First-principles data

Cu5AgO2 in Cm by PBEsol+U (remark: doubtful: it includes the strain energy of another functional's geometry) => Ag3O–Cu3O mixing energy (P-31m endmembers as reference) 32.12 meV per atom
Cu3Ag3O2 in P1 by HSE12 => Ag3O–Cu3O mixing energy (P-31m endmembers as reference) 20.63 meV per atom